Compound & Space group & Case & Method & Remark & Highest zone-center phonon [cm-1] \\
\hline
MnFe2ZnN & P4/mmm & +2% biaxial strain in the (110) plane, other dimensions held & DFT-PBEsol & without LO-TO splitting & 546 \\
HgAs2 (mercury arsenide) & #69 & - & DFT-r2SCAN & without LO-TO splitting & 272 \\
HfCu3S4 (hafnium copper sulfide) & #215 & on the lattice of HfAg3S4 & PET-OMat-S (machine-learned potential) & without LO-TO splitting & 383 \\
MnAl2Si (manganese aluminum silicide) & #194 & - & DFT-HSE06 & without LO-TO splitting & 416 \\